- ZrRb4Se4 (P-43m): DFT (PBEsol) calculated minimum direct band gap 2.643 eV
- Ge2In2O5 (P-3m1), on the lattice of Ge2Ga2O5: DFT-LDA calculated minimum direct band gap 0.726 eV
- Zn2BaPAs (P4mm): hybrid DFT (HSE06) calculated minimum direct band gap 0.714 eV
- NaSbF6 (Fm-3m), -0.8% uniaxial strain along [110]: PBE0@PBE calculated minimum direct band gap 8.222 eV
- SnO2 (stannic oxide), sheet, on the lattice of PtO2: hybrid DFT (HSE06) calculated minimum direct band gap 5.336 eV
- S (sulphur) (P3221): r2SCAN+D3(BJ) calculated minimum direct band gap 2.570 eV
- Ga5InN6 (Cm), on the lattice of InAl5N6: HSE06@PBE calculated minimum direct band gap 2.980 eV
- Pb2ZrTiO6 (Amm2): vdW-DF-C09 calculated minimum direct band gap 2.203 eV